A surface Co atom (bonded to 9 Co, and to W of the adsorbate; 0.1 Å above the adsorbate-free surface's top heavy atom) beside reacted W(CO)6 (split into C5O5W (on Co) and CO (on Co)) on bare Co(0001) slab (at a coverage of 1.19/nm²) was studied in PBEsol ΔSCF on r2SCAN+rVV10 geometries (remark: its lab check passed, but had no case like this; its calibration, in a metal, may not carry over; other products may be lower; about the mean of a spin-split line), where its core-level Co 2p3/2 binding energy (from the Fermi level, calibrated to one measured line) equals 778.17 eV.
A surface Co atom (bonded to 7 Si, and to Si of the adsorbate; 0.5 Å below the adsorbate-free surface's top heavy atom) beside reacted SiH2Cl2 (split into ClH2Si (on Co and Si) and Cl (on Co and Si)) on clean CoSi2(111) with the surface stacking sequence Si/Co/Si (at a coverage of 0.91/nm²) was studied in PBEsol ΔSCF on r2SCAN+rVV10 geometries (remark: its lab check passed, but had no case like this; its calibration, in a metal, may not carry over; other products may be lower), where its core-level Co 2p3/2 binding energy (from the Fermi level, calibrated to one measured line) equals 778.89 eV.
Within RPBE ΔSCF on r2SCAN+rVV10 geometries, a Co atom (bonded to 10 C) of intact adsorbed CoCp2 on O(2×2)/Ru(0001) surface with hcp-site O at 1/4 ML coverage (at a coverage of 0.99/nm²) (remark: its lab check passed, but had no case like this; its calibration, in a metal, may not carry over; less sure for a transition metal in a compound) is found to have a core-level Co 2p3/2 binding energy (from the Fermi level, calibrated to one measured line) of 779.47 eV.